V2TaMoO8 (space group Cmmm) | PBE | V/N 11 Å3/atom
MnFe2PdB2 (space group Cmm2), (100) plane strained biaxially by +2% | PBEsol | unit cell dimension a 4.231 Å | cell length b 7.495 Å | unit-cell parameter c 7.335 Å | mass per unit volume 8.415 g/cm³ | avg. NN distance rNN 2.185 Å | distance from iron to the closest atom in its first coordination shell 2.114 Å
TbCoGa5 (space group P4/mmm), ε_biax = +3.6% in the (100) plane, all other strains zero | PBE | magnetic moment per atom 0.8 Bohr magnetons per atom
ScYN2 (space group P3m1) | PET-MAD-S 1.6 (machine-learned potential) | polycrystalline shear modulus in the Voigt-Reuss-Hill approximation 133.8 GPa | VRH Young's modulus 315.4 GPa | elastic modulus C11 333.6 GPa | elastic modulus C12 77.94 GPa | elastic modulus C13 73.14 GPa | elastic modulus C33 358.6 GPa